| Compound | Space group | Case | Theory | Result |
|---|---|---|---|---|
| orthorhombic Mg2Zn2SeTe3 | Fmm2 | - | r²SCAN | maximum distance from Zn to its first-shell neighbors 2.680 Å |
| rhombohedral Mo2RhPtAl4 | R-3m | at p = 12 GPa | LDA | density of states within about 0.2 eV of the Fermi energy 1.209 states/eV per atom; largest single-site spin moment (m_max) 0.000 μ_B |
| Ta3Mo5 | Pmmm | - | EAM (force field) | incompressibility 239 GPa |
| monoclinic Cd2Sn6SSe5Te2 | Pm | cell parameters taken from Sn6Ge2SSe5Te2 | r²SCAN | orientationally averaged effective hole mass (harmonic average) 0.637 m_e |